DFT results

orthorhombic Ti₃HfC₂N₂ [Cmmm] by AM05 -> N(E) within ~0.2 eV of EF 0.317 states/eV per atom
orthorhombic SrMg₂BiSb [Cmcm] by HSE06 -> atomic volume 30.1 A^3/atom